{"formula": "ScInN2", "sg": "Cm", "xc": "MS2", "remark": "doubtful: it includes the strain energy of another functional's geometry", "formation energy per atom [eV atom⁻¹]": -0.91}
{"formula": "AlIn₃N₄", "sg": "Pm, no. 6", "xc": "PET-OMAD-S (machine-learned potential)", "formation energy per atom [eV atom⁻¹]": -0.34}
{"formula": "BiSn₂Sr₄SbP₄", "sg": "I4mm, no. 107", "xc": "DFT (PBE)", "formation energy per atom [eV atom⁻¹]": -0.72}
{"formula": "MoNbB₄", "sg": "Immm, no. 71", "xc": "PET-OMAD-S (machine-learned potential)", "formation energy per atom [eV atom⁻¹]": -0.55}
{"formula": "GeSb₂Se₂Te₂", "sg": "R3m, no. 160", "xc": "MACE-MPA-0 (machine-learned potential)", "remark": "doubtful: it includes the strain energy of another functional's geometry", "formation energy per atom [eV atom⁻¹]": -0.16}
{"formula": "ZrBaPI", "sg": "R3m, no. 160", "xc": "PET-OMat-S (machine-learned potential)", "formation energy per atom [eV atom⁻¹]": -1.08}
{"formula": "CdZn₃Mg₂O₆", "sg": "Cm, no. 8", "xc": "DFT (r2SCAN)", "formation energy per atom [eV atom⁻¹]": -1.93}
{"formula": "Ni₄Mn₄Co₄Cu₃Fe", "sg": "I4mm, no. 107", "xc": "DFT (PBE)", "formation energy per atom [eV atom⁻¹]": 0.04}
{"formula": "Hg₂Cd₂SeTe₃", "sg": "P3m1, no. 156", "xc": "DFT (PBEsol)", "formation energy per atom [eV atom⁻¹]": -0.24}
{"formula": "ZrCeO₂S₂", "sg": "R3m, no. 160", "xc": "SevenNet-l3i5+D3(BJ) (machine-learned potential)", "formation energy per atom [eV atom⁻¹]": -2.52}
{"formula": "PdSeS", "sg": "P2₁/c, no. 14", "xc": "DFT (PBEsol)", "formation energy per atom [eV atom⁻¹]": -0.29}
{"formula": "Sn₃S₂Se₄", "case": "2D sheet", "xc": "DFT (PBEsol)", "formation energy per atom [eV atom⁻¹]": -0.35}
{"formula": "Fe₄CrB₂Si", "sg": "I4/mcm, no. 140", "xc": "DFT (LDA)", "remark": "doubtful: it includes the strain energy of another functional's geometry", "formation energy per atom [eV atom⁻¹]": -0.42}
{"formula": "SnGeSi₂O₈", "sg": "Pmmm, no. 47", "xc": "MS2", "remark": "doubtful: it includes the strain energy of another functional's geometry", "formation energy per atom [eV atom⁻¹]": -2.04}
{"formula": "AlGa₂B₂P₅", "sg": "R3m, no. 160", "xc": "DFT (PBE)", "formation energy per atom [eV atom⁻¹]": -0.22}
{"formula": "ScLi", "sg": "P4/mmm, no. 123", "xc": "WC", "formation energy per atom [eV atom⁻¹]": 0.26}
{"formula": "HgCd₄ZnS₆", "sg": "Pm, no. 6", "xc": "rev-vdW-DF2", "formation energy per atom [eV atom⁻¹]": -0.68}
{"formula": "TaHfSi₄", "sg": "Pmma, no. 51", "xc": "DFT (LDA)", "formation energy per atom [eV atom⁻¹]": -0.49}
{"formula": "Co₂YLaO₆", "sg": "R32, no. 155", "xc": "DFT (PBE)", "formation energy per atom [eV atom⁻¹]": -2.35}
{"formula": "TiZr₂Sc₄O₁₂", "sg": "R3̄, no. 148", "xc": "DFT (LDA)", "remark": "doubtful: it includes the strain energy of another functional's geometry", "formation energy per atom [eV atom⁻¹]": -3.70}
{"formula": "TaCu₃Se₂S₂", "sg": "Cmm2, no. 35", "xc": "DFT (PBEsol)", "formation energy per atom [eV atom⁻¹]": -0.56}
{"formula": "GeSi₂N₄", "sg": "Pm, no. 6", "xc": "MACE-MPA-0+D3(BJ) (machine-learned potential)", "formation energy per atom [eV atom⁻¹]": -0.90}
{"formula": "HgMgSi₂O₆", "sg": "R3, no. 146", "xc": "WC", "formation energy per atom [eV atom⁻¹]": -2.30}
{"formula": "ZrSnHf2Si2O12", "sg": "C2", "xc": "DFT (LDA)", "formation energy per atom [eV atom⁻¹]": -3.03}
{"formula": "lutetium niobate", "sg": "I4₁/amd, no. 141", "xc": "DFT (PBEsol)", "formation energy per atom [eV atom⁻¹]": -3.12}
{"formula": "alpha-quartz GeO2", "sg": "P3121", "xc": "DFT (PBEsol)", "formation energy per atom [eV atom⁻¹]": -1.61, "experiment": "formation enthalpy = -551 kJ/mol (hexagonal, 298 K)"}
{"formula": "3R-MoSSe", "sg": "R3m, no. 160", "xc": "PBE+D2", "remark": "doubtful: it includes the strain energy of another functional's geometry", "formation energy per atom [eV atom⁻¹]": -0.78}
{"formula": "HfGe₅N₄O₆", "sg": "Cm, no. 8", "xc": "r²SCAN+rVV10", "formation energy per atom [eV atom⁻¹]": -1.24}
{"formula": "Sn4TeSSe6", "sg": "Cm", "xc": "DFT (LDA)", "formation energy per atom [eV atom⁻¹]": -0.30}
{"formula": "Mo₂W₂Nb", "sg": "Cm, no. 8", "xc": "SevenNet-l3i5 (machine-learned potential)", "formation energy per atom [eV atom⁻¹]": -0.09}
{"formula": "AlAg₂SrSb", "sg": "I4mm, no. 107", "xc": "PET-OMat-S (machine-learned potential)", "formation energy per atom [eV atom⁻¹]": -0.40}
{"formula": "RbK3Bi8", "sg": "P-4m2", "xc": "DFT (PBE)", "formation energy per atom [eV atom⁻¹]": -0.29}